Calculated properties

When Ca2CdN2 (I4/mmm) is calculated with r2SCAN+rVV10, the magnetic moment is 0.00 Bohr magnetons per atom. When Cu3 La4 Mo1 O12 (P2₁/m) is calculated with r2SCAN+U (remark: the magnetic order is undecided), the magnetic moment is 0.00 Bohr magnetons per atom. We ran r2SCAN+rVV10 on CsBeSbSe3 (P21/c) and found that its magnetic moment is 0.00 Bohr magnetons per atom. When Co3 Ni4 (I4/mmm) is calculated with r2SCAN, the magnetic moment is 1.19 Bohr magnetons per atom. When Ba1 I4 Li2 (Cccm) is calculated with r2SCAN, the magnetic moment is 0.00 Bohr magnetons per atom. When Sc3CuO (Cmcm) is calculated with r2SCAN, the magnetic moment is 0.00 Bohr magnetons per atom. We ran r2SCAN on Ti2TcIn (P4/mmm) and found that its magnetic moment is 0.00 Bohr magnetons per atom. When O25 P1 Ta9 (I4̄) is calculated with r2SCAN, the magnetic moment is 0.00 Bohr magnetons per atom.